{"compound": "calcium ferrite-type MgAl2O4", "space_group": "Pnma", "method": "DFT (r2SCAN)", "density [g cm⁻³]": 3.95, "cohesive energy per atom [eV atom⁻¹]": 6.06, "experimental value": "MgAl2O4 (Fd-3m): density = 3.6 g/cm³, cohesive energy = 6.101 eV per atom"}
{"compound": "Bi2CuAlS5", "space_group": "Cmc21", "method": "r2SCAN+rVV10", "atomic volume [Å3/atom]": 22.0}
{"compound": "BaMo4Sb12", "space_group": "Im-3", "method": "DFT (r2SCAN)", "density [g cm⁻³]": 7.12, "decomposition energy ΔEd (compound minus competing phases) [meV atom⁻¹]": 128, "cohesive energy per atom [eV atom⁻¹]": 3.28, "density of states at the Fermi level [per eV per atom]": 0.28}
{"compound": "Al4Ge3SiSe4", "space_group": "P3m1", "system": "(11-23) surface", "method": "r2SCAN+rVV10", "E_surf [J m⁻²]": 0.94}
{"compound": "Pd2Au3", "space_group": "P4/mmm", "method": "DFT (r2SCAN)", "ΔHf [eV atom⁻¹]": -0.07}
{"compound": "CrS2", "space_group": "I-42d", "system": "(100) surface plane", "method": "r2SCAN+rVV10", "E_surf [J m⁻²]": 0.37}
{"compound": "CrVF7", "space_group": "C2221", "method": "r2SCAN+U+rVV10", "largest atomic magnetic moment [μB]": 2.39, "μ0M [T]": 0.00, "energetic preference for ferromagnetism over the lowest-lying alternative ordering [meV per magnetic atom]": -12}
{"compound": "LaScHfO5", "space_group": "C2/m", "method": "DFT (r2SCAN)", "density [g cm⁻³]": 6.78, "decomposition energy ΔEd (compound minus competing phases) [meV atom⁻¹]": 59, "cohesive energy per atom [eV atom⁻¹]": 7.36}
{"compound": "SrTiF6", "space_group": "R-3m", "method": "DFT (r2SCAN)", "atomic volume [Å3/atom]": 12.9}
{"compound": "Cr2ZnGe", "space_group": "P213", "method": "DFT (r2SCAN)", "magnetization M [Bohr magnetons per atom]": 0.00}
{"compound": "LaYFe2Rh2GeSi3", "space_group": "P4mm", "method": "DFT-PBEsol", "density [g cm⁻³]": 7.25, "density of states at the Fermi level [per eV per atom]": 0.52}
{"compound": "MgVCoPd5", "space_group": "P4/mmm", "method": "DFT-PBEsol", "modulus of rigidity (G) [GPa]": 83, "Young's modulus E [GPa]": 215}
{"compound": "AlHfO2(BO3)", "space_group": "C2/c", "method": "DFT (r2SCAN)", "atomic volume [Å3/atom]": 9.6}
{"compound": "Sr2Ga3Si4", "space_group": "C2/m", "method": "DFT (r2SCAN)", "atomic volume [Å3/atom]": 23.5}
{"compound": "Sr2Ge2Si", "space_group": "Cmmm", "method": "DFT (r2SCAN)", "theoretical bandgap energy [eV]": 0.00}
{"compound": "ZnScO2", "space_group": "R3m", "method": "DFT (r2SCAN)", "ΔHf [eV atom⁻¹]": -2.74}
{"compound": "Na4WSe4S", "space_group": "P21", "method": "DFT (r2SCAN)", "atomic volume [Å3/atom]": 28.8}
{"compound": "GeN", "space_group": "Pnnm", "method": "DFT (r2SCAN)", "atomic volume [Å3/atom]": 14.7}
{"compound": "NbMoMn4AlSn", "space_group": "P4/mmm", "method": "r2SCAN+rVV10", "magnetization M [Bohr magnetons per atom]": 1.36}
{"compound": "Sc2Fe3Si", "space_group": "P63/mmc", "system": "(20-23) surface plane", "method": "DFT-PBEsol", "E_surf [J m⁻²]": 2.35}
{"compound": "InTaO", "space_group": "R-3m", "method": "DFT (r2SCAN)", "atomic volume [Å3/atom]": 19.5}
{"compound": "Hf3BN5", "space_group": "P21/c", "method": "r2SCAN+rVV10", "atomic volume [Å3/atom]": 11.9}
{"compound": "Ta", "space_group": "Cmmm", "system": "non-spin-polarized", "method": "DFT (r2SCAN)", "ΔHf [eV atom⁻¹]": 0.02}
{"compound": "SrCu2Sn2Bi4", "space_group": "P2/m", "method": "DFT (r2SCAN)", "atomic volume [Å3/atom]": 28.1}
{"compound": "La3GaO6", "space_group": "Cmc21", "method": "DFT (r2SCAN)", "density [g cm⁻³]": 6.12, "decomposition energy ΔEd (compound minus competing phases) [meV atom⁻¹]": -7, "cohesive energy per atom [eV atom⁻¹]": 6.50}
{"compound": "BiRuTcO6", "space_group": "P312", "method": "DFT (r2SCAN)", "theoretical lowest direct bandgap [eV]": 0.78}
{"compound": "Bi4As2S3", "space_group": "P-3m1", "method": "HSE06+D3", "atomic volume [Å3/atom]": 25.4}
{"compound": "inverse perovskite Ca3SnO", "method": "DFT (r2SCAN)", "density [g cm⁻³]": 3.79, "decomposition energy ΔEd (compound minus competing phases) [meV atom⁻¹]": -60, "cohesive energy per atom [eV atom⁻¹]": 4.28}
{"compound": "ScVWO7", "space_group": "C2/m", "method": "r2SCAN+rVV10", "theoretical bandgap energy [eV]": 2.96}
{"compound": "Ta30Ir7Cu3", "space_group": "Pmmm", "system": "(101) surface plane", "method": "DFT (r2SCAN)", "E_surf [J m⁻²]": 3.03}
{"compound": "Li3Mn(CO3)2(O2)", "space_group": "P-1", "method": "r2SCAN+U", "ΔHf [eV atom⁻¹]": -1.78}
{"compound": "SrLuYO4", "space_group": "P-6", "method": "DFT (r2SCAN)", "ΔHf [eV atom⁻¹]": -3.58}